Formula  Symmetry  System  lab value  Functional  Theoretical band gap Eg [eV]
15R-ZnS  -  -1.5% uniaxial strain along [1-100]  unstrained ZnS (phase not stated): band gap = 3.68 eV (300 K)  DFT-PBEsol  2.1
tetragonal Si2CGe  P-4m2  -1.5% uniaxial strain along [100], other dimensions held  -  WC  0.0
orthorhombic BaSi2  Pnma  -3% uniaxial strain along [010], other dimensions held  unstrained BaSi2 (orthorhombic, BaSi2 type, Pnma): band gap = 1.3 eV (300 K, indirect; one of two listed values)  DFT-HSE06  1.3
tetragonal Cs4KCuO2Se  P4/mmm  -  -  r2SCANh  1.8
tetragonal AlBP2  P-4m2  -1% biaxial strain in the (001) plane  -  TASK  1.1
B19 WIr  -  -  -  HSE12+SOC  0.0
monoclinic Sc3IrPt2  C2/m  -  -  BLYP  0.0
SrP4  P21/c  -  -  DFT-r2SCAN  0.4
monoclinic CuAlSeS  Cc  -  -  DFT-r2SCAN  1.9
rhombohedral BaB2GeO6  R-3  -0.75% uniaxial strain along [0001]  -  DFT-HSE06  6.1
tetragonal CaZrCu2  P4/mmm  -  -  HSEsol  0.0
orthorhombic TaRh2Zn  Pmmm  -  -  DFT-HSE06  0.0